Computed values

r2SCAN+rVV10 predicts that the band of the bend of SiH bonded to three Si (4 modes per cell) beside the reacting site before the step SiH2Cl2(g) → SiH2Cl* + Cl* (at two bonded surface atoms (bare Si and bare Si)) on otherwise H-covered Si(110) (1.3 nm² cell) has an intensity-weighted mean harmonic frequency of 631 cm^-1 and a ν̃_harm with H replaced by ²H of 471 cm^-1. HSE06 predicts that a pair made of Hf-site W and O-site C (W$_{\mathrm{Hf}}$–C$_{\mathrm{O}}$) in HfZrO$_4$ (Pc) (polar orthorhombic phase, Hf and Zr in alternate (001) planes, charge -1, spin 1/2, on the O site with 1 Hf and 2 Zr at a mean 2.11 Å, about C1 symmetry, nucleus: C with 1 W at 1.79 Å and 2 Zr at 2.15 to 2.22 Å, part of the defect, 1.79 Å from the atom with the most spin) has a ¹³C hyperfine tensor eigenvalue with the smallest absolute value of -4.16 MHz, an intermediate-magnitude principal value of the ¹³C hyperfine tensor of -14.8 MHz, a largest-magnitude principal value of the ¹³C hyperfine tensor of -22.1 MHz and a core contribution to A$_{iso}$(¹³C) of 10.2 MHz. r2SCAN+rVV10 gives the short-circuited TiN(111)/Pca2_1-ZrO$_2$(001)/TiN(111) heterostructure with each electrode terminated by its Ti plane (8 cation planes thick, rock-salt TiN strained to fit the film, abrupt single-domain model, polarization counted from cubic fluorite, with 1/2 H added for each outermost cation at its top interface) (remark: not checked against measurements; a band edge is near the Fermi level in r2SCAN+rVV10, so carriers may spill into the film; electrons in the film probably pin an interface's barrier; such voltages were far off in lab checks, mostly with the wrong sign) a built-in bias V$_{bi}$ (TE minus BE electron barrier, D = 0) of 0.11 V. r2SCAN gives a pair made of Zr-site Sr and Zr-site Nb (Sr$_{\mathrm{Zr}}$–Nb$_{\mathrm{Zr}}$) in baddeleyite (ZrO$_2$) (charge -1, atom: O with 1 Nb at 1.84 Å, 1 Zr at 2.18 Å and 1 Sr at 2.35 Å, 1.8 Å from the defect) a net Bader charge on O in the ground state of -1.17 e and a shift in the QTAIM atomic charge of O from its value in the defect-free crystal of 0.13 e. r2SCAN on HSE06 geometries gives a pair made of Zn on the Ga site and In-site W (Zn$_{\mathrm{Ga}}$–W$_{\mathrm{In}}$) in InGaZnO$_4$ (P2/m) (Ga and Zn ordered in rows, charge 0, spin 1, on the In site with 6 O at a mean 2.19 Å, about Cs symmetry, nucleus: W with 6 O at 2.02 to 2.14 Å, part of the defect and with the most spin) (remark: sensitive to the k-mesh) an atomic spin population (Voronoi partitioning) of 1.475 electrons. HSE06 gives Si-site Gd (Gd$_{\mathrm{Si}}$) in β-Si$_3$N$_4$ (remark: this charge state isn't settled) a distance between Gd and its nearest neighbor N in the -3 charge state of 2.12 Å and a displacement of Gd from the lattice site in charge state -3 of 0.26 Å. r2SCAN+rVV10 predicts that the band of the S-H stretch of weakly hydrogen-bonded SH2 bonded to Zn (the 3rd highest in wavenumber of 3 such; 2 modes per cell) at the reacting site before the step S-H* + SiMe3(NMe2) → S-SiMe3* + HNMe2 on (110) face of zinc-blende ZnS covered with one H$_2$S per outermost zinc atom, with one in three molecules dissociated into SH and H (lateral cell size 1.2 nm²) (remark: rough for a hydrogen-bonded group) has a ν$_{anh}$ (Morse estimate) of 2137 cm^-1. PBEsol on r2SCAN+rVV10 geometries predicts that a free-standing ZrO$_2$ slab (parent phase: polar orthorhombic Pca21, orientation: (001), cation layers: 6) (polar axis c, 1×2 cell, 2 OH⁻ on the positive face and 2 H⁺ on the negative face, doped with 1 Y for Zr plus 1 interstitial H per 53 Å² cell, dopants in the outermost cation layer at the negative face) (remark: the same calculation in r2SCAN+rVV10 missed its lab check) has an E$_{seg}$ (vs. film center, negative = favorable) of -1.230 eV per Y. PBEsol on HSE06 geometries gives La-site Fe (Fe$_{\mathrm{La}}$) in A-type La$_2$O$_3$ (charge +1, spin 3, about Cs symmetry, nucleus: O with 1 Fe at 1.91 Å and 3 La at 2.50 to 2.62 Å, 1.91 Å from the atom with the most spin) (remark: not a gapped ground state in this method) a ¹⁷O isotropic hyperfine coupling constant of -5.95 MHz, a ¹⁷O anisotropic HFCC A$_{aniso}$ (A∥ = A$_{iso}$ + 2A_aniso) of -0.78 MHz, an e²qQ/h for ¹⁷O of -1.56 MHz and an atomic spin population (Voronoi partitioning) of 0.233 electrons. optB88-vdW//rev-vdW-DF2 predicts that the reaction CoCp(CO)2* → Co(cyclo[CCHCHCHCH])(CO)2* + H* on Co/Si-terminated CoSi(100) precovered with 14.1 Si per nm² (simulation cell of 1.56 nm² in the surface plane) (remark: the same calculation in rev-vdW-DF2 missed its lab check on clean surfaces' barriers; the barrier may be too high, as the path starts above the reactants' lowest state; the surface itself rearranges) has a transition-state energy referenced to the vapour-phase reactant of 0.02 eV. RPBE//rev-vdW-DF2 predicts that the reaction H2* → 2 H* on Ir(211) precovered with 2.2 (Cp) per nm² (1.82 nm² cell) (remark: the saddle is mainly another motion than the bond's breaking) has a reverse activation barrier from the separately adsorbed products of 1.11 eV. rev-vdW-DF2 predicts that the reaction ZrBr2* → ZrBr* + Br* on Si-terminated ZrSi2(021) (axes c < a < b) (remark: this method missed its lab check) has an E$_{TS}$ − E$_{IS}$, with the adsorbed reactant as initial state of 0.73 eV. r2SCAN+rVV10 on rev-vdW-DF2 geometries predicts that an ordered monolayer of the phosphonic acid C11H25O3P (R-PO(OH)2 → RPO3H* + ½ H2, R = undecyl) on bare Al(111) (3.63 molecules per nm², 1 per cell) (remark: not checked against measurements; a thicker slab binds a little more weakly) has a grafting energy per molecule from the vapour onto the ungrafted surface (favourable when negative) of -3.32 eV. HSE06 ΔSCF on r2SCAN+rVV10 geometries predicts that an O atom (bonded to H and C) of intact adsorbed HCOOH on bare bixbyite In2O3(111) (coverage 0.56 per nm²) (remark: at best metastable, as a reacted form is lower; a bond of the surface opens) has a binding energy E$_b$ of the oxygen 1s level with respect to the vacuum level of the surface without adsorbates (calibrated to one measured line) of 537.13 eV and a ΔE$_B$(O 1s) relative to the substrate line of 2.23 eV. HSE06 predicts that an interstitial Ti atom (Ti$_{\mathrm{i}}$) in zircon-type ZrSiO$_4$ (remark: a lower state may be missing; this method missed its lab check on levels) has a zero-phonon transition energy for hole capture by the q = +2 defect of 3.36 eV, a Franck–Condon relaxation energy on hole trapping by the +2 charge state of 0.99 eV, a mean energy of the phonons coupled to hole capture by a centre of charge +2 of 80 meV, a HR factor S, lower limit (h⁺ capture, charge state +2) of 12.3, a classical activation energy for non-radiative capture of a hole by the defect with charge +2 of 1.43 eV and a PL band maximum ħω_max for radiative capture of a VBM hole in charge state +2 of 2.37 eV. TASK predicts that interstitial hydrogen near the SiO$_2$/Si(111) heterointerface (host a-SiO$_2$, depth from interface 1: 0.1 Å, bonded neighbors: 2 Si at q = +1, 1 Si at q = -1) (remark: one site in one model; its rebonding leaves an atom further out short of a bond; the same calculation in HSE06 missed its lab check) has an energy of the +1/-1 charge transition level above the valence-band maximum of silicon of 0.38 eV.